Simulation summary

- Sr2CN2F2 [P-3m1]: DFT-HSE06 calculated largest spacing between adjacent energy levels near the Fermi level 5.021 eV, calculated gap between the highest occupied and lowest unoccupied levels 5.021 eV
- Hf$_{5}$NbB$_{4}$ [P4/m]: PET-OMat-S (machine-learned potential) modulus of rigidity (Hill average) 88.49 GPa, modulus of elasticity (Hill average) 225.4 GPa, highest zone-center phonon frequency of the computed cell 590.3 cm⁻¹, E$_{mix}$ (ref. Nb$_{3}$B$_{2}$ and Hf$_{3}$B$_{2}$, both P4/mbm) -10.21 meV per atom, Poisson's ratio (Hill) 0.273, polycrystalline longitudinal sound velocity 4.878 km s⁻¹